Calculated properties

Compound  Functional  Remark  Computed slab band-gap energy [eV]
amorphous SiO2/predominantly crystalline HfO2 with an oxide layer of tin at 10.9×10¹⁴ cations/cm²  r²SCAN with HSE06's opening  a learned potential made the glass; this method failed its lab check  3.302
amorphous SiO2/largely crystalline HfO2 with an oxide layer of 50% Ag and 50% V  r²SCAN with HSE06's opening  a learned potential made the glass  2.687
amorphous SiO2/largely crystalline HfO2 with an oxide layer of 75% Th and 25% Mg  r²SCAN with HSE06's opening  a learned potential made the glass  5.032
a-SiO2/largely crystalline HfO2 with a dipole layer of mixed oxide, 75% Mg plus 25% B  r²SCAN with HSE06's opening  a learned potential made the glass  4.902
a-SiO2/largely crystalline HfO2 with a dipole layer of mixed oxide, 75% Tb plus 25% Mg  r²SCAN with HSE06's opening  a learned potential made the glass; 4f levels left out  4.958
a-SiO2/largely crystalline HfO2 with a dipole layer of mixed oxide, 50% Pr plus 50% Zr  r²SCAN with HSE06's opening  a learned potential made the glass; 4f levels left out  5.071
a-SiO2/largely crystalline HfO2 with a dipole layer of mixed oxide, 75% Al plus 25% Pb  r²SCAN with HSE06's opening  a learned potential made the glass  4.760
a-SiO2/largely crystalline HfO2 with a dipole layer of mixed oxide, 75% Ga plus 25% Nd  r²SCAN with HSE06's opening  a learned potential made the glass; 4f levels left out  4.878
amorphous SiO2/largely crystalline HfO2 with an oxide layer of 75% Sm and 25% Rb  r²SCAN with HSE06's opening  a learned potential made the glass; 4f levels left out  4.779
a-SiO2/largely crystalline HfO2 with a dipole layer of mixed oxide, 50% Ba plus 50% In  r²SCAN with HSE06's opening  a learned potential made the glass  4.235
a-SiO2/largely crystalline HfO2 with a dipole layer of mixed oxide, 75% Ge plus 25% Po  r²SCAN with HSE06's opening  a learned potential made the glass  4.006
a-SiO2/largely crystalline HfO2 with a dipole layer of mixed oxide, 75% Lu plus 25% Ho  r²SCAN with HSE06's opening  a learned potential made the glass; 4f levels left out  4.920
a-SiO2/largely crystalline HfO2 with a dipole layer of mixed oxide, 75% Ho plus 25% Ge  r²SCAN with HSE06's opening  a learned potential made the glass; 4f levels left out  4.932
a-SiO2/largely crystalline HfO2 with a dipole layer of mixed oxide, 75% Nb plus 25% Ta  r²SCAN with HSE06's opening  a learned potential made the glass  4.133
a-SiO2/largely crystalline HfO2 with a dipole layer of mixed oxide, 75% Ta plus 25% Sc  r²SCAN with HSE06's opening  a learned potential made the glass  4.776
a-SiO2/largely crystalline HfO2 with a dipole layer of mixed oxide, 75% Ag plus 25% Sr  r²SCAN with HSE06's opening  a learned potential made the glass  3.285
a-SiO2/largely crystalline HfO2 with a dipole layer of mixed oxide, 75% Pb plus 25% Th  r²SCAN with HSE06's opening  a learned potential made the glass  4.058
a-SiO2/largely crystalline HfO2 with a dipole layer of mixed oxide, 75% B plus 25% Sm  r²SCAN with HSE06's opening  a learned potential made the glass; 4f levels left out  4.989
a-SiO2/largely crystalline HfO2 with a dipole layer of mixed oxide, 75% Be plus 25% Ce  r²SCAN with HSE06's opening  a learned potential made the glass  2.676
amorphous SiO2/predominantly crystalline HfO2 with an oxide layer of promethium at 10.9×10¹⁴ cations/cm²  r²SCAN with HSE06's opening  a learned potential made the glass; this method failed its lab check; 4f levels left out  4.798
a-SiO2/largely crystalline HfO2 with a dipole layer of mixed oxide, 75% Ta plus 25% Sn  r²SCAN with HSE06's opening  a learned potential made the glass  4.102
amorphous SiO2/largely crystalline HfO2 with an oxide layer of 50% Li and 50% Sc  r²SCAN with HSE06's opening  a learned potential made the glass  4.931
amorphous SiO2/largely crystalline HfO2 with an oxide layer of 50% Ca and 50% U  r²SCAN with HSE06's opening  a learned potential made the glass  2.703
a-SiO2/largely crystalline HfO2 with a dipole layer of mixed oxide, 50% B plus 50% P  r²SCAN with HSE06's opening  a learned potential made the glass  4.830
a-SiO2/largely crystalline HfO2 with a dipole layer of mixed oxide, 75% Sm plus 25% Al  r²SCAN with HSE06's opening  a learned potential made the glass; 4f levels left out  4.952
amorphous SiO2/largely crystalline HfO2 with an oxide layer of 75% Ti and 25% Nb  r²SCAN with HSE06's opening  a learned potential made the glass  4.233
a-SiO2/largely crystalline HfO2 with a dipole layer of mixed oxide, 75% V plus 25% Y  r²SCAN with HSE06's opening  a learned potential made the glass  3.106
amorphous SiO2/largely crystalline HfO2 with an oxide layer of 50% Gd and 50% La  r²SCAN with HSE06's opening  a learned potential made the glass; 4f levels left out  5.041
amorphous SiO2/predominantly crystalline HfO2 with an oxide layer of strontium at 10.9×10¹⁴ cations/cm²  r²SCAN with HSE06's opening  a learned potential made the glass; this method failed its lab check  4.367
amorphous SiO2/predominantly crystalline HfO2 with an oxide layer of niobium at 3.6×10¹⁴ cations/cm²  r²SCAN with HSE06's opening  a learned potential made the glass; this method failed its lab check  4.354
a-SiO2/largely crystalline HfO2 with a dipole layer of mixed oxide, 75% Ba plus 25% Ti  r²SCAN with HSE06's opening  a learned potential made the glass  4.473
a-SiO2/largely crystalline HfO2 with a dipole layer of mixed oxide, 75% La plus 25% Mg  r²SCAN with HSE06's opening  a learned potential made the glass  5.062